phonons alone in r2SCAN, at 300 K predicts that Ti<sub>5</sub>Si (R32) has an electron MFP at 300 K (r²SCAN, incl. SOC correction if any) of 2.6 nm and a resistivity due to electron-phonon scattering at 300 K of 77.85 μΩ-cm. r2SCAN+DMFT at 600 K with a fixed double counting, paramagnetic, with an assumed rate for phonons predicts that TmMn<sub>6</sub>Ga<sub>2</sub>Sn<sub>4</sub> (P6/mmm) has a dc resistivity ρ at T = 600 K (DMFT) of 235 μΩ-cm and a DMFT Seebeck coefficient at 600 K of -2.2 uV/K.